{"formula": "OH⁻-mediated Si–Ge bond breaking with N(CH3)4⁺ participation in the SiGe model compound Si(GeH3)3-GeH3 in water", "case": "3 further explicit waters, etchant at 1 mol/L, its parts already together, associative path", "xc": "ωB97M-V/SMD//B3LYP-D4", "remark": "this method missed its lab check; ωB97M-V's barriers for Ge and SiGe are far above those from measured etch rates", "Gibbs energy barrier at 25 °C (largest rise from the reactants or any minimum reached first) [kJ/mol]": 44.1, "log10 of the Eyring rate per bond in s⁻¹ (25 °C, 1 mol/L of preassociated etchant)": 5.1}
{"formula": "gas-phase dissociative electron attachment e⁻ + TaF4(SMe) → TaF3(SMe) + F⁻", "xc": "CCSD(T)//ωB97X-D3(BJ)", "remark": "not checked against measurements", "thermochemical threshold energy at 0 K [eV]": 2.64}
{"formula": "one argon atom introduced into the amorphous TiN structure", "case": "in one cell, at the highest saddle of the easiest endless path, with nearby atoms N 2.36, N 2.37, Ti 2.37, Ti 2.39, Ti 2.48, N 2.55, N 2.60, Ti 2.72 Å away, without zero-point energy", "xc": "PBEsol on rescaled r2SCAN geometries", "remark": "not checked against measurements; for H in metallic glasses such barriers are mostly above the measured ones; a learned potential made the glass", "activation energy of permeation (per atom, from Ar gas) [eV]": 7.06}
{"formula": "transition state in the aqueous oxidation of the Si-Ge bond of SiH(GeH3)2-GeH3 (a cluster model of SiGe) by H2O2 with HCl", "case": "3 further explicit waters, etchant at 1 mol/L, its parts already together, one-step oxidation; at this point: Si-O forms, Ge-O forms, Si-Ge breaks, O-O breaks and 2 H transfers", "xc": "B3LYP-D4/C-PCM", "Si-Ge distance (bond to the leaving group) [Å]": 2.460, "magnitude of the imaginary frequency [cm-1]": 423, "Si-O distance (forming bond) [Å]": 1.928, "angle between the forming bond and the bond to the leaving group [degrees]": 75}
{"formula": "transition state for gas-phase oxidative addition of CH3OH to Rh(CH2CHCH2)(CO)2 to give RhH(CH2CHCH2)(CH3O)(CO)2", "case": "singlet path", "xc": "ωB97X-D3(BJ)", "O-H distance (breaking bond) [Å]": 1.54, "O-H Mayer bond order (breaking bond)": 0.26, "Rh-O distance (forming bond) [Å]": 2.13, "Rh-O Mayer bond order (forming bond)": 0.50, "Rh-H distance (forming bond) [Å]": 1.57, "Rh-H Mayer bond order (forming bond)": 0.65}
{"formula": "CH3CH2CH2 adsorbed on the Al/Cu-terminated (001) surface of η2-CuAl, indexed with b < c < a", "xc": "rev-vdW-DF2", "remark": "this method missed its lab check", "formation energy (against CH4(g) and H2(g)) [eV]": 1.18}
{"formula": "Ga on Si's site near the interface of Si3N4 on the polar faces of GaN", "case": "5.6 Å into the amorphous Si3N4 from interface 1, the Ga face, (0001), of GaN against Si3N4, at a site bonded to 4 N", "xc": "HISS", "remark": "one site in one model; a metastable level in HSE06; the same calculation in HSE06 missed its lab check", "transition level above valence band of GaN (0/-1) [eV]": 2.00}
{"formula": "Ga2O3 in the amorphous phase", "case": "Ga atom (bonded to 4 O at 1.79 to 1.89 Å) (the higher in coupling of 2 such), defect-free, quenched sample 6", "xc": "HSE06 on r2SCAN geometries", "remark": "such values missed their lab check; a learned potential made the glass", "quadrupole coupling C_Q of ⁷¹Ga [MHz]": 12.3}
{"formula": "h-boron nitride", "sg": "P6_3/mmc", "case": "Be_B–Be_B complex, at the measured lattice, charge 0, spin 1, about C1 symmetry, nucleus: N with 1 B at 1.42 Å and 2 Be at 1.59 to 1.60 Å, with the most spin", "xc": "HSE06", "net p spin on the atom (in its PAW sphere) [electrons]": 0.486}
{"formula": "Rh", "sg": "Fm-3m", "case": "in uniaxial strain normal to (110), lateral lattice held", "xc": "PBEsol", "remark": "not checked against measurements; in r2SCAN an instability sets in before the peak", "ideal strength in uniaxial strain (first peak of the true stress) [GPa]": 38.9, "engineering tensile strain at the peak stress [%]": 45}
{"formula": "bond-breaking step HCHO* → HCO* + H* on chlorine-precovered iridium (111), 7.8 Cl nm⁻²", "case": "1.03 nm² cell", "xc": "RPBE//rev-vdW-DF2", "remark": "the layer rearranges into a higher form than its reference, and a lower one may exist; the search may have missed a lower arrangement of the layer", "reverse activation barrier from the separately adsorbed products [eV]": 0.74}
{"formula": "Si(111) with one H on each top Si atom", "case": "etch step Cl2(g) → Cl (on a further Si) + Cl (on its neighbour Si), with the surface's Si-Si and Si-Si parted, and Si-H formed (the first reaction of Cl2 near the Si-Si back bond of (*Si)3SiH), 1.15 nm² cell", "xc": "r2SCAN+rVV10", "Cl-Cl distance at the transition state (a bond that the reaction breaks) [Å]": 2.45, "lower bound on the transition state's imaginary frequency [cm-1]": 345}
{"formula": "substitutional Mg–V_Ru pair diffusion along the Σ3 (112)[1-10] symmetric tilt grain boundary in CsCl-type RuAl", "xc": "PBEsol", "remark": "not checked against measurements", "migration barrier (along [1-10]) [eV]": 2.69, "migration barrier (along [11-1]) [eV]": 3.75, "migration barrier in the easiest direction minus the bulk's [eV]": 0.23, "migration barrier in the easiest direction minus the bulk's, plus the segregation energy [eV]": -0.75}
{"formula": "amorphous InZnO_x (In/Zn = 1/2)", "case": "Zn atom (neighbours O at 1.92, 1.95, 1.96 and 2.07 Å; nearest metal Zn at 2.64 Å), defect-free, quenched sample 5", "xc": "r²SCAN", "remark": "not checked against measurements; a learned potential made the glass", "initial-state Zn 1s binding-energy shift (relative to its element's mean in the defect-free film) [eV]": 0.05}
{"formula": "amorphous InGaZnO_x (In/Ga/Zn molar ratio 10/1/1)", "case": "O atom (bonded to 2 In and 1 Ga at 1.87 to 2.02 Å), defect-free, quenched sample 5", "xc": "HSE06 on r2SCAN geometries", "remark": "such values missed their lab check; a learned potential made the glass", "quadrupole coupling C_Q of ¹⁷O [MHz]": 5.43}
{"formula": "restructured clean β-Si3N4(0001) after a surface hydrogen uptake of 12.0 atoms nm⁻²", "case": "1.50 nm² cell", "xc": "HSE06//r2SCAN+rVV10", "remark": "a rebuilt layer, which a real surface needn't reach", "shift of the vacuum level from the unmodified surface (against the potential deep in the slab) [eV]": -1.44}
{"formula": "(110) face of In0.5Ga0.5As with no preadsorbed species", "case": "etch step CHF3(g) → CHF2 (on 1 As) + F (on 1 Ga) (CHF3 breaking its C-F bond), 1.46 nm² cell", "xc": "RPBE//r2SCAN+rVV10", "remark": "not checked against measurements; the alloy is an ordered stand-in", "activation barrier (from the adsorbed state) [eV]": 1.48, "transition-state energy (relative to the separated reactants) [eV]": 1.59, "reverse barrier [eV]": 1.71, "overall barrier (largest rise from any state to a later one) [eV]": 1.59}
{"formula": "PtAl2", "sg": "Fm-3m", "case": "Cr migration by the vacancy mechanism, on Al's site, paired with a vacancy of Al", "xc": "r²SCAN", "Bader charge of Cr (in the lowest state) [e]": 0.89, "magnetic moment of Cr (in the lowest state) [μB]": 3.42, "relaxation volume (in the lowest state) [Å³]": -4.2, "shortest Cr-Pt distance (in the lowest state) [Å]": 2.58, "shortest Cr-Al distance (in the lowest state) [Å]": 2.93}
{"formula": "amorphous In-Ga oxide (In:Ga = 1:5)", "case": "Ga atom (bonded to 5 O; 3.14 Å from the defect) at interstitial H (charge -1; as a hydroxyl; nearest metals Ga at 2.4 Å, Ga at 2.6 Å, Ga at 2.7 Å, Ga at 2.7 Å and Ga at 2.8 Å)", "xc": "r²SCAN", "remark": "such values missed their lab check; a learned potential made the glass; metals trap two of the electrons, and in HSE06 such forms are almost never as stable as charge +1", "quadrupole coupling C_Q of ⁷¹Ga [MHz]": -10.8, "field-gradient asymmetry η": 0.19}
{"formula": "B1 magnesium oxide", "case": "Bi_Mg defect, charge +3, no free-carrier scattering, 1e20 defects/cm³", "xc": "r2SCAN + T-matrix and Boltzmann transport", "remark": "this method missed its lab check on dopants that give free carriers; the defect's scattering is probably a little low", "mean phonon-defect scattering rate from the force-constant change alone (2 THz) [ns⁻¹]": 0.29, "mean phonon-defect scattering rate from the force-constant change alone (3 THz) [ns⁻¹]": 1.5, "mean phonon-defect scattering rate from the force-constant change alone (4 THz) [ns⁻¹]": 3.9, "mean phonon-defect scattering rate from the force-constant change alone (6 THz) [ns⁻¹]": 21, "mean phonon-defect scattering rate from the force-constant change alone (8 THz) [ns⁻¹]": 140, "mean phonon-defect scattering rate from the force-constant change alone (12 THz) [ns⁻¹]": 240}
{"formula": "gaseous Mn(C4H11NO)(acac)2 (C4H11NO has SMILES CN(C)CCO)", "case": "from the crystal with space group P-1, 2 formula units per primitive cell", "xc": "rev-vdW-DF2", "dipole moment [D]": 2.41, "lowest harmonic wavenumber [cm-1]": 14, "mean Mn-O bond length [Å]": 2.174, "mean Mn-N bond length [Å]": 2.354}
{"formula": "the reaction SiH2I* → SiH2* + I* on Si-terminated HfSi(210) (axes b < c < a)", "xc": "optB88-vdW//rev-vdW-DF2", "remark": "not checked against measurements", "reaction energy (each species adsorbed separately) [eV]": -0.26}
{"formula": "Hf0.5Zr0.5O2, tetragonal, S.G. P42/nmc, cation sites 6.25% La and 3.12% W", "case": "stress-free, one quasi-random Zr15Hf14La2WO64 cell", "xc": "r2SCAN+rVV10", "volume per cation site [Å³]": 34.06}
{"formula": "bare (110)-oriented Mo", "case": "band of the antisymmetric deformation of CH3 bonded to O (2 modes per cell) at the reacting site before the step OMe* → H2C=O* + H* (earlier: OMe is adsorbed alone), 1.1 nm² cell", "xc": "rev-vdW-DF2", "remark": "not checked against measurements", "infrared intensity (per cell, field normal to the surface) [km/mol]": 0.0}
{"formula": "hydroxylated wurtzite ZnO(0001) surface with 5.6 OH per nm² in bridge sites", "case": "surface Zn atom (bonded to 3 O, and to Cl of the adsorbate; 1.4 Å below the adsorbate-free surface's top heavy atom) beside reacted Cl2 (split into Cl (on Zn) and Cl (on O and Zn)), coverage 0.92 per nm²", "xc": "r2SCAN ΔSCF on r2SCAN+rVV10 geometries", "remark": "its lab check passed, but had no case like this; the slab has an unscreened polarization field; other products may be lower", "final-state (screening) part of the Zn 2p3/2 shift (relative to the substrate's own line) [eV]": 0.07}
{"formula": "gas-phase reaction Sc(OH)Cl2 + H2O → Sc(OH)2Cl + HCl", "xc": "ωB97M-V//ωB97X-D3(BJ)", "remark": "this method missed its lab check on transition metals' reaction enthalpies", "reaction enthalpy at 298 K [kJ/mol]": 33.6, "Gibbs energy of reaction at 100 °C and 1 bar [kJ/mol]": 33.3, "Gibbs energy of reaction at 200 °C and 1 bar [kJ/mol]": 32.8, "Gibbs energy of reaction at 300 °C and 1 bar [kJ/mol]": 32.1, "Gibbs energy of reaction at 400 °C and 1 bar [kJ/mol]": 31.2}
{"formula": "monoclinic ZrO2", "sg": "P21/c", "case": "La on Zr's site next to interstitial H, charge +1, spin 1/2, about C1 symmetry, nucleus: La with 7 O at 2.29 to 2.45 Å and 1 H at 2.86 Å, part of the defect, 2.35 Å from the atom with the most spin", "xc": "r2SCAN on HSE06 geometries", "remark": "a lower, rearranged state exists; the isotropic part lacks core polarization", "isotropic ¹³⁹La hyperfine coupling a [MHz]": 133, "axial ¹³⁹La hyperfine coupling b (A∥ = a + 2b) [MHz]": 43.6}
{"formula": "Pt_Ti defect 1.1 Å beneath the Si/Ti-terminated (0001) surface of Ti5Si3", "xc": "rev-vdW-DF2", "remark": "this method missed its lab check on pure metals", "substitution energy (Pt taken from solid Pt, Ti returned to solid Ti) [eV]": -0.03, "segregation energy (from the like site 3.8 Å deep, negative if this site is favored) [eV]": -0.11}
{"formula": "XeF2 adsorbed on fluorinated bixbyite In2O3(111), with 3.4 bridging F per nm²", "case": "coverage 0.56 per nm², intact", "xc": "r2SCAN+rVV10", "remark": "at best metastable, as a reacted form is lower in r2SCAN+rVV10", "shortest bond from adsorbate F to surface In [Å]": 2.27, "largest change in Xe-F bond length on adsorption [Å]": 0.089}
{"formula": "oxidative addition reaction Pt(CH2CHCH2)2 + GeH4 → PtH(CH2CHCH2)2(GeH3) in the gas phase", "xc": "ωB97M-V//ωB97X-D3(BJ)", "remark": "this method missed its lab check on transition metals' reaction enthalpies", "reaction enthalpy at 298 K [kJ/mol]": -11.0, "Gibbs energy of reaction at 100 °C and 1 bar [kJ/mol]": 37.8, "Gibbs energy of reaction at 200 °C and 1 bar [kJ/mol]": 51.4, "Gibbs energy of reaction at 300 °C and 1 bar [kJ/mol]": 64.8, "Gibbs energy of reaction at 400 °C and 1 bar [kJ/mol]": 78.2}
{"formula": "a-Al2O3 with OH coverage of 7.2 nm⁻²", "case": "Ti atom (bonded to 4 O, and to O of the surface) of intact adsorbed Ti(OiPr)4, coverage 0.45 per nm²", "xc": "PBEsol ΔSCF on r2SCAN+rVV10 geometries", "remark": "its lab check passed, but had no case like this; one small patch, and a learned potential made the glass; the surface is metastable, as it has a lower form; its calibration, in a metal, may not carry over; a bond of the surface opens; less sure, as electrons probably drifted into a level that the hole pulls down; less sure for a transition metal in a compound", "core-level Ti 2p3/2 binding energy (from the vacuum level of the adsorbate-free surface, calibrated to one measured line) [eV]": 462.72}
{"formula": "Ta4N3", "sg": "I4/mmm", "case": "interstitial F, under 1 bar each of HF and H2, if no compound forms", "xc": "PBEsol on rescaled r2SCAN geometries", "remark": "not checked against measurements", "log10 of the solubility in F atoms per host atom (100 °C)": -42.4, "log10 of the solubility in F atoms per host atom (400 °C)": -25.6, "log10 of the solubility in F atoms per host atom (800 °C)": -17.7}